First-principles data

gallium(III) phosphide, hydrogen-for-phosphorus substitution, charge state +2, off-center H, free-carrier scattering neglected, defect concentration 1×10²⁰ cm⁻³, 300 K, RTA | PBEsol (partly with r2SCAN force constants) + T-matrix and Boltzmann transport (remark: the same calculation in r2SCAN missed its lab check on dopants that give free carriers; the defect's scattering is probably a little low; rough, as an atom is too loosely held to be harmonic) | phonon frequency at 50% thermal conductivity accumulation: 1.3 THz | phonon MFP Λ at κ_cum/κ_L = 50%: 68 nm